Measurements on unstrained GaAs (zincblende, F-43m) find an electron mass of 0.068 m_e (300 K). zinc-blende gallium arsenide (-2.4% biaxial strain in the (001) plane) was studied in GLLB-SC, where its me* equals 0.04 m_0.